GGA-PBE predicts that NiAs-type MnSb (P63/mmc) (+2% biaxial strain in the (0001) plane, other dimensions held) has a net magnetic moment of 1.7 μB per atom. In experiments on unstrained MnSb (P63/mmc), the saturation moment per atom is 1.75 μB.
revPBE+D3(BJ) predicts that matlockite-type CaHBr (remark: doubtful: it relaxed to a cell whose proportions differ from the given one's by over 8%; without LO-TO splitting) has a highest zone-center phonon frequency of 1013 cm⁻¹.
GGA-PBEsol predicts that Al1 B1 N2 (P$\bar{4}$m2) (+2% (100) biaxial strain) has a mean electron effective mass of 0.42 electron masses.
GGA-PBE predicts that Ga1 Hg2 Ni3 (P4/mmm) (+1.5% uniaxial strain parallel to [110]) has a lattice constant a of 3.008 Å, a lattice constant c of 9.783 Å, a density of 12.14 g/cm³, a mean distance to the nearest neighbour of 2.610 Å, a shortest distance from Ga to its first shell of neighbours of 2.488 Å and a longest distance from Ga to its first shell of neighbours of 2.515 Å.
GGA-PBEsol gives ordered Hf$_{0.5}$Ti$_{0.5}$Si (P2$_{1}$/m) (-1.6% uniaxial strain parallel to [001]) a lattice constant a of 5.113 Å, a lattice constant b of 3.709 Å, a lattice constant c of 6.566 Å, a density of 7.537 g/cm³, a mean distance to the nearest neighbour of 2.518 Å and a shortest distance from Ti to its first shell of neighbours of 2.572 Å.
GGA-PBEsol gives H3 Mg1 Ti1 (Cmcm) a formation energy of -0.3 eV per atom.
PET-OMat-S (machine-learned potential) gives N5 Ta2 Ti2 V1 (I4mm) a bulk modulus of 286 GPa.
r²SCAN predicts that Ta3SnS6 (P63/mcm) has a density of states within about 0.4 eV of the Fermi level of 0.245 states/eV per atom.
PET-OMat-S (machine-learned potential) gives C3 Ge1 Si4 (Cm) (strained +3.6% in shear between [100] and [010]) an energy relative to the unstrained cell of 5.264 meV/atom and a shear stress of 3.603 GPa.
GGA-PBE gives Nb1 O8 Ti3 (C2/m) (+1.5% (001) biaxial strain, out-of-plane dimension fixed) a net magnetic moment of 0.1 μB per atom.
LDA gives MgScGaO4 (R3m) (-1.6% biaxial strain in the (0001) plane) a calculated band gap of 3.2 eV.
PET-OMat-S (machine-learned potential) gives Co5 Ge6 Pt1 Zr1 (Cmm2) a volume of 14 Å³ per atom.
HSE06@PBE predicts that Mg2 O4 Si1 (P$\bar{3}$m1) (at p = 7.5 GPa) has a calculated smallest direct gap of 7.107 eV. In the lab, Mg2 O4 Si1 (forsterite, Pnma) at ambient pressure shows an optical gap of 7.5 eV (single crystal, onset of absorption, possibly excitonic, band gap may be higher, optical transmission).
r²SCAN predicts that B2 Mo5 Si1 (I4/mcm) (at p = 10 GPa) has a lattice constant a of 5.968 Å, a lattice constant c of 10.96 Å, a density of 9.005 g/cm³, a mean distance to the nearest neighbour of 2.275 Å, a shortest distance from Si to its first shell of neighbours of 2.538 Å and a longest distance from Si to its first shell of neighbours of 2.741 Å. In experiments on B2 Mo5 Si1 (T2, tetragonal D8, I4/mcm) at ambient pressure, the density is 8.8 g/cm³. In experiments on B2 Mo5 Si1 (tetragonal, I4/mcm) at ambient pressure, a = 5.998, c = 11.027 Å.
GGA-PBEsol gives SrTiNi2As2 (R3m) a density of 6.178 g/cm³, a mean distance to the nearest neighbour of 2.429 Å, a lattice constant a of 4.028 Å, a lattice constant c of 23.11 Å and a mean distance from the As site to its first shell of neighbours of 2.422 Å.
GGA-PBEsol gives C2 Ca3 Sn2 Zr3 (P$\bar{4}$m2) (-0.5% (100) biaxial strain) a lattice constant c of 9.323 Å, a density of 5.338 g/cm³, a mean distance to the nearest neighbour of 2.492 Å, a shortest distance from C to its first shell of neighbours of 2.205 Å, a longest distance from C to its first shell of neighbours of 2.456 Å and a strain normal to the (100) plane of 0.204 %.
LDA predicts that Ni1 W1 (Pmm2) has a lowest optical phonon at the zone centre (negative if imaginary) of 39.10 cm⁻¹.
PBE+U predicts that Cr2 La8 Ni2 O17 (C2) has a volume of 14 Å³ per atom.
GGA-PBEsol gives Cu2 La1 Sn2 (P4/nmm) (+4.5% uniaxial strain parallel to [001]) (remark: doubtful: the k-mesh, or the interpolation on it, may be too coarse) a density of states within about 0.2 eV of the Fermi level of 0.385 states/eV per atom.
GGA-PBE predicts that Al2 Ga2 Pr1 (I4/mmm) has a formation energy of -0.5 eV per atom.
MACE-MPA-0 (machine-learned potential) gives Co1 Cu1 Ni1 (P3m1) a shear modulus (Hill average) of 80.05 GPa, a Young's modulus (Hill average) of 207.9 GPa, an elastic constant C11 of 303.8 GPa, an elastic constant C12 of 122.8 GPa, an elastic constant C13 of 90.77 GPa and an elastic constant C33 of 333.1 GPa.
GGA-PBE predicts that cubic BN has a bulk modulus of 371 GPa. When BN (F-43m) is measured, the bulk modulus is 400 GPa (cubic).
optB88-vdW+U predicts that rutile NbO$_{2}$ has a density of states within about 0.2 eV of the Fermi level of 0.520 states/eV per atom.
GGA-PBE gives ordered Ga$_{0.5}$Al$_{1.5}$BP$_{3}$ (Cm) a hole mass (harmonic mean over directions) of 0.381 m_e.
GGA-PBE predicts that ordered CdSe$_{0.75}$Te$_{0.25}$ (R$\bar{3}$m) has a volume of 25 Å³ per atom.
LDA predicts that Bi1 Br8 Nb1 (C2/m) (+1.5% (001) biaxial strain) has a volume of 28 Å³ per atom.
MACE-MPA-0 (machine-learned potential) gives ordered PtMoSe$_{0.5}$Te$_{3.5}$ (Pm) (remark: doubtful: it includes the strain energy of another functional's geometry) a formation energy of -0.3 eV per atom.
LDA gives monoclinic HfO$_{2}$ (+4.5% (001) biaxial strain) a calculated band gap of 3.9 eV. In the lab, unstrained HfO2 (monoclinic, P21/c) shows a band gap of 5.7 eV.
GGA-PBEsol gives N1 Sc3 Se3 (P$\bar{6}$2m) (+3% uniaxial strain parallel to [11$\bar{2}$0]) a lattice constant a of 6.635 Å, a lattice constant c of 3.546 Å, a density of 4.646 g/cm³, a mean distance to the nearest neighbour of 2.317 Å, a shortest distance from N to its first shell of neighbours of 1.918 Å and a longest distance from N to its first shell of neighbours of 1.928 Å.
LDA (VWN) predicts that orthorhombic GeS (remark: doubtful: it includes the strain energy of another functional's geometry) has an energy relative to the Cmcm structure of -31.23 meV/atom.
MACE-MPA-0 (machine-learned potential) gives Ba2SbTaO6 (P4/mmm) a formation energy of -2.6 eV per atom.
GGA-PBE predicts that a sheet of Nb2MoS5Se has a formation energy of -1.0 eV per atom.